Simulation summary

| formula | symmetry | case | method | result |
|---|---|---|---|---|
| WIr$_{2}$Co | Cmcm, no. 63 | - | MACE-MPA-0 (machine-learned potential) | frequency of the lowest Γ-point optical mode (negative values denote imaginary frequencies) 89.69 cm-1 |
| YAgSe$_{2}$ | P$\bar{4}$2$_{1}$m, no. 113 | - | DFT-PBEsol | frequency of the lowest Γ-point optical mode (negative values denote imaginary frequencies) 43.91 cm-1 |
| cubic SnTiO$_{3}$ | Pm$\bar{3}$m, no. 221 | relaxed from Pmmm | DFT-PBEsol | frequency of the lowest Γ-point optical mode (negative values denote imaginary frequencies) -187.4 cm-1; optical birefringence (extraordinary minus ordinary) 0.000 |
| C$_{16}$H$_{6}$Cl$_{2}$N$_{4}$ | P2$_{1}$/c, no. 14 | under an applied pressure of 1 GPa | rVV10 | frequency of the lowest Γ-point optical mode (negative values denote imaginary frequencies) 22.72 cm-1 |